Computed values

Calculations on NaIn2MoF8 [C2/m] with r²SCAN+U yield a principal EFG component V_zz at the Na site of 0.91 ×10²¹ V/m², a (V_xx − V_yy)/V_zz at the Na site of 0.54, an absolute value of the nuclear quadrupole coupling constant of sodium of 2.30 MHz, a frequency of the uppermost Na NQR line of 1.21 MHz, a principal EFG component V_zz at the In site of -20.2 ×10²¹ V/m² and a (V_xx − V_yy)/V_zz at the In site of 0.16.

With r²SCAN+U, we obtain for Cr3Sb(PO4)4 [Pm] an energy above the hull (EAH) of 91 meV/atom, a ρ of 3.96 g/cm³ and a ΔH_f (incl. SOC) of -2.290 eV/atom.

With r²SCAN+U, we obtain for VOF2 [P1] an electron DOS effective mass of 8.0 m0, a CB effective density of states at 300 K of 5.7e+20 per cm³, an E(next same-spin CB) − E(lowest CB) of 0.00 eV, an E_CBM(opposite spin) − E_CBM of 0.29 eV, a m_h of 6.1 m0 and a density-of-states mass m_d* for holes of 6.8 m0.

With r²SCAN, we obtain for Ba2MgZn3In4 [P-4m2] a CIE L* of 78, a redness (a*) of 2, a b* (CIELAB color) of -2 and a chroma (C*_ab) of 3.

Calculations on Mg6Ni16Ge7 [Fm-3m] with r²SCAN yield a stiffness matrix element C11 of 221 GPa, a stiffness matrix element C12 of 114 GPa and a stiffness matrix element C44 of 75.4 GPa.

With r²SCAN, we obtain for LaCo3Sn2 [P63/mmc] a maximum spin moment within an atomic sphere of 2.15 Bohr magnetons, an average spin splitting in the highest 1 eV of occupied states of 0.030 eV, an average spin splitting in the lowest 1 eV of unoccupied states of 0.022 eV, a maximum spin polarisation of the current of 0.0 % and an energy by which the best altermagnetic configuration is favored over the best non-altermagnetic one of -3.9 meV per magnetic atom.

With r²SCAN, we obtain for YIr2O6 [P-31m] a shear modulus of 56.3 GPa, a Young's modulus E of 152 GPa, a Poisson's ratio of 0.35, a ρ of 8.43 g/cm³, a bulk modulus of 156 GPa and a universal anisotropy index A^U of 0.70.

With r²SCAN+rVV10, we obtain for C18H13ClN2O [P-1] a valence-band separation E_v1 − E_v2 of 0.04 eV.

With r²SCAN, we obtain for Sc2VIr5B2 [P4/mbm] a stiffness matrix element C11 of 393 GPa, a stiffness matrix element C12 of 158 GPa, a stiffness matrix element C13 of 192 GPa, a stiffness matrix element C33 of 401 GPa, a stiffness matrix element C44 of 130 GPa and a stiffness matrix element C66 of 133 GPa.

Calculations on MgRh4Zn2Sn [R-3m] with r²SCAN yield a bare conduction-electron plasma energy E_p of 5.46 eV, a smallest principal value of unscreened ħω_p of 5.30 eV, a lowest plasmon energy ħω_pl of 18.01 eV, a Q_LSP (−ε′/ε″) at 633 nm of 0.01, a solar absorptivity of the opaque material of 42 % and a light transmittance τ_v of a 10 nm layer of 26 %.

With r²SCAN, we obtain for Y2Cu2O2SeS [P4mm] a mean atoms-in-molecules (AIM) basin volume for Y of 13.3 Å3, a mean atoms-in-molecules (AIM) basin volume for Cu of 12.8 Å3, a mean atoms-in-molecules (AIM) basin volume for O of 12.5 Å3, a mean atoms-in-molecules (AIM) basin volume for Se of 26.6 Å3 and a mean atoms-in-molecules (AIM) basin volume for S of 22.3 Å3.

With r²SCAN, we obtain for Cu2Au2Zn7 [C2/m] a real part of the dielectric function at 633 nm of -12 and an optical dielectric constant (imaginary part, 633 nm) of 26.

With r²SCAN, we obtain for Cr2GeSe4 [Pnma] an atomic volume of 22.0 Å³ per atom.

Calculations on Ba2YNbO6 [I4/m] with r²SCAN yield a mean atoms-in-molecules (AIM) basin volume for Ba of 22.9 Å3, a mean atoms-in-molecules (AIM) basin volume for Y of 11.9 Å3, a mean atoms-in-molecules (AIM) basin volume for Nb of 8.8 Å3 and a mean atoms-in-molecules (AIM) basin volume for O of 14.1 Å3.

Calculations on Ag4SbS5 [I4/m] with r²SCAN yield a Sb–S nearest-neighbor distance of 2.59 Å and an Ag–S nearest-neighbor distance of 2.60 Å.

With r²SCAN, we obtain for BaAg2F8 [I-4] a principal EFG component V_zz at the Ag site of -18.5 ×10²¹ V/m² and a (V_xx − V_yy)/V_zz at the Ag site of 0.08.

Calculations on K2HfSe3 [Cmcm] with r²SCAN+rVV10 yield an energy above the hull (EAH) of 27 meV/atom, a cohesive energy per atom of 4.32 eV/atom, a ρ of 4.35 g/cm³ and a ΔH_f (incl. SOC) of -1.542 eV/atom.

Calculations on BaPt3Ga2 [P6/mmm] with r²SCAN yield a CIE L* of 84, a redness (a*) of 0.00, a b* (CIELAB color) of 6 and a chroma (C*_ab) of 6.

With r²SCAN+rVV10, we obtain for Y6Sb3As2Te [C2/m] a mean energy of the filled tellurium 5p states measured from the Fermi level of -4.24 eV.

With r²SCAN, we obtain for Cu12GaGe3 [P4/mmm] an interband ε_2 at 0.5 eV of 62, an interband ε_2 at 0.75 eV of 33, an interband ε_2 at 1 eV of 33, an interband ε_2 at 1.25 eV of 25, an interband ε_2 at 1.5 eV of 17 and an interband ε_2 at 2 eV of 5.3.

With r²SCAN, we obtain for Mo3Rh3Pt2 [Pmmm] an E_f of -0.24 eV/atom.

With r²SCAN+U shifted to the HSE06 gap, we obtain for K2Zn4Mn2Si4O15 [Imm2] a direct absorption onset at α = 1 μm⁻¹ of 4.42 eV, a calculated absorption threshold measured from the band-gap energy of 1.24 eV, a direct absorption onset at α = 10 μm⁻¹ of 6.08 eV, an α at 589 nm (direct transitions only) of 0.00 per μm and an ideal solar cell efficiency for a 0.5 μm thick absorber with direct absorption only of 0.3 %.

Calculations on Hf4MoS [C2/m] with r²SCAN yield an orbital-resolved DOS at E_F for Hf 5d (eV⁻¹ per Hf atom) of 0.64, an orbital-resolved DOS at E_F for Mo 4d (eV⁻¹ per Mo atom) of 0.27 and an orbital-resolved DOS at E_F for S 3p (eV⁻¹ per S atom) of 0.049.

Calculations on C18H28Cl2F10P2Pd [P-1] with HSE06 yield a calculated bandgap of 3.92 eV.